Simulation summary

Ge18S18AsSe17, 2D slab by r2SCAN => near-Fermi-level density of states (DOS, window half-width ≈ 0.4 eV) 0.215 states/eV per atom
YCuIn5 (P4/mmm) by r2SCAN => near-Fermi-level density of states (DOS, window half-width ≈ 0.4 eV) 0.394 states/eV per atom
Ca2Pd3Ga (R-3m), neutral Ga-on-Pd antisite, 24-atom cell by LAK => near-Fermi-level density of states (DOS, window half-width ≈ 0.4 eV) 0.383 states/eV per atom
Sn2RhHf6 (P-62m, No. 189) by SCAN => near-Fermi-level density of states (DOS, window half-width ≈ 0.4 eV) 0.789 states/eV per atom
NiCu3 (P4/mmm), neutral O interstitial, 32-atom cell by LDA => near-Fermi-level density of states (DOS, window half-width ≈ 0.4 eV) 0.720 states/eV per atom
NiAs-type aluminum arsenide by HSE06 => near-Fermi-level density of states (DOS, window half-width ≈ 0.4 eV) 0.155 states/eV per atom
Pt3Nb2 (C2/m, No. 12), Ag-for-Pt substitution (next to 8 Nb and 4 Pt), on 1 of 21 sublattice sites by N12 => near-Fermi-level density of states (DOS, window half-width ≈ 0.4 eV) 0.676 states/eV per atom
Rh5ZrP (P4/mmm, No. 123) by HSE12s => near-Fermi-level density of states (DOS, window half-width ≈ 0.4 eV) 0.507 states/eV per atom
TaTi5Sb2 (P-4m2, No. 115), neutral antisite Ti on the Ta sublattice, simulation box of 32 atoms by AM05 => near-Fermi-level density of states (DOS, window half-width ≈ 0.4 eV) 1.422 states/eV per atom
CuMn2Ge (P4/mmm, No. 123) by PBEsol => near-Fermi-level density of states (DOS, window half-width ≈ 0.4 eV) 0.634 states/eV per atom, near-EF spin polarization -8.73 %, max. atomic spin moment ms 2.509 Bohr magnetons
Au2MnMg (P4/mmm, No. 123), vanadium-for-Mn substitution, on 1 of 8 sublattice sites by r2SCAN => near-Fermi-level density of states (DOS, window half-width ≈ 0.4 eV) 0.403 states/eV per atom, near-EF spin polarization -0.69 %, net μ_spin per cell 33.87 Bohr magnetons, max. atomic spin moment ms 4.327 Bohr magnetons
Co5Sn7 (I4mm), Ru substituting for Co (9-fold site), 1 in 15 by r²SCAN+rVV10 => near-Fermi-level density of states (DOS, window half-width ≈ 0.4 eV) 0.578 states/eV per atom
Zn2Pt3La2 (P21/m, No. 11), neutral missing La atom (12-fold site), simulation box of 28 atoms by BEEF-vdW => near-Fermi-level density of states (DOS, window half-width ≈ 0.4 eV) 0.447 states/eV per atom
NbIrCo4 (F-43m) by r2SCAN => near-Fermi-level density of states (DOS, window half-width ≈ 0.4 eV) 0.961 states/eV per atom, near-EF spin polarization -59.77 %, max. atomic spin moment ms 1.946 Bohr magnetons
InSr3O (Pmma, No. 51) by PBEsol => near-Fermi-level density of states (DOS, window half-width ≈ 0.4 eV) 0.565 states/eV per atom
AgTeCl5F (I4mm) by HSE06 => near-Fermi-level density of states (DOS, window half-width ≈ 0.4 eV) 0.142 states/eV per atom
GaCdNi4Ti2 (P4/mmm, No. 123), Zn-for-Ga substitution, on 1 of 4 sublattice sites by SG4 => near-Fermi-level density of states (DOS, window half-width ≈ 0.4 eV) 0.953 states/eV per atom
WVNb2C3 (R3m, No. 160), neutral Nb self-interstitial, simulation box of 28 atoms by N12 (remark: doubtful: a label or description may not fit the structure that was computed) => near-Fermi-level density of states (DOS, window half-width ≈ 0.4 eV) 0.468 states/eV per atom
WRuO5 (Amm2, No. 38), ε_biaxial = -0.75%, strain plane (100) in the ordered-cell basis by OFR2 => near-Fermi-level density of states (DOS, window half-width ≈ 0.4 eV) 0.267 states/eV per atom
Heusler Ni2MnSb (Fm-3m, No. 225), neutral missing Ni atom, simulation box of 32 atoms by r2SCAN => near-Fermi-level density of states (DOS, window half-width ≈ 0.4 eV) 0.477 states/eV per atom, near-EF spin polarization -11.19 %, net μ_spin per cell 33.86 Bohr magnetons, max. atomic spin moment ms 3.881 Bohr magnetons
Bi2FeO6 (P42/mnm, No. 136), Sb-for-Bi substitution, on 1 of 8 sublattice sites by WC => near-Fermi-level density of states (DOS, window half-width ≈ 0.4 eV) 0.356 states/eV per atom, near-EF spin polarization 0.84 %, net μ_spin per cell 9.812 Bohr magnetons, max. atomic spin moment ms 2.670 Bohr magnetons
Sn6Ru4Gd (I-42m, No. 121), Sb-for-Sn substitution (site 1 of 2), x_Sb = 8.33% by HSEsol => near-Fermi-level density of states (DOS, window half-width ≈ 0.4 eV) 0.361 states/eV per atom, near-EF spin polarization -1.98 %, net μ_spin per cell 14.2 Bohr magnetons, max. atomic spin moment ms 7.125 Bohr magnetons
Ru4NbTi3 (P4/mmm, No. 123) by BLYP => near-Fermi-level density of states (DOS, window half-width ≈ 0.4 eV) 0.678 states/eV per atom
RhPd3 (Pm-3m), neutral C interstitial, 32-atom cell by PBEsol => near-Fermi-level density of states (DOS, window half-width ≈ 0.4 eV) 1.532 states/eV per atom
UPS (P4/nmm, No. 129), Sb-for-S substitution, x_Sb = 12.5% by PBEsol => near-Fermi-level density of states (DOS, window half-width ≈ 0.4 eV) 1.663 states/eV per atom, near-EF spin polarization 60.23 %, net μ_spin per cell 14.63 Bohr magnetons, max. atomic spin moment ms 1.733 Bohr magnetons
Nb2Pd (P4/nmm) by AM05 => near-Fermi-level density of states (DOS, window half-width ≈ 0.4 eV) 0.846 states/eV per atom
Al3PtY4 (Pmm2, No. 25) by r²SCAN-L => near-Fermi-level density of states (DOS, window half-width ≈ 0.4 eV) 0.830 states/eV per atom
AlPbPt6 (P4/mmm, No. 123) by revTPSS => near-Fermi-level density of states (DOS, window half-width ≈ 0.4 eV) 0.470 states/eV per atom
TcCaF6 (Fm-3m, No. 225) by mBEEF (remark: doubtful: the average over energy may be far from the value at the Fermi level itself, and can even change the other way) => near-Fermi-level density of states (DOS, window half-width ≈ 0.4 eV) 1.035 states/eV per atom
SnZn8Mg3 (P3m1, No. 156), neutral missing Zn atom (site 3 of 4), simulation box of 36 atoms by r2SCAN => near-Fermi-level density of states (DOS, window half-width ≈ 0.4 eV) 0.299 states/eV per atom
ordered In0.75Al0.25P0.25Sb0.75 (R3m, No. 160), Bi-for-Sb substitution (next to 1 Al and 3 In), x_Bi = 16.7% by SCAN+rVV10 => near-Fermi-level density of states (DOS, window half-width ≈ 0.4 eV) 0.050 states/eV per atom
Ga2Mn2Ge (P-3m1, No. 164) by r2SCAN => near-Fermi-level density of states (DOS, window half-width ≈ 0.4 eV) 0.549 states/eV per atom, near-EF spin polarization -47.02 %, max. atomic spin moment ms 2.720 Bohr magnetons